Calculated properties

Compound  System  Functional  Remark  Nearest-neighbor distance from the molecule's H to surface Cu [Å]  Total Bader charge of the adsorbed molecule [e]
clean Cu(111)  bis(ethylcyclopentadienyl)manganese adsorbed, 0.88 nm² periodic slab model  r2SCAN+rVV10  crowded by its periodic images; includes a change of spin, on which the methods differ by about 1 eV  2.56  0.21